Compound, Symmetry, Method, Result
Cr4AlC2P, "P-6m2, #187", r²SCAN, plasma frequency 1.60 eV; rms Fermi velocity 1.49 ×10⁵ m/s; resistivity times mean free path 30.8 ×10⁻¹⁶ Ω m²; lowest plasma frequency 1.32 eV; highest plasma frequency 1.72 eV; resistivity times mean free path along best axis 27.1 ×10⁻¹⁶ Ω m²
francium platinum antimonide (Fr2PtSb2), "Cmcm, #63", r²SCAN+rVV10, nearest neighbours (Pt–Sb) 2.66 Å; nearest neighbours (Fr–Pt) 3.48 Å; nearest neighbours (Fr–Sb) 3.88 Å
silver titanium fluoride (Ag2TiF6), "P4_2/mnm, #136", r²SCAN, density 4.51 g/cm³
Ce2S3F, "Ibam, #72", r²SCAN, formation energy -2.63 eV/atom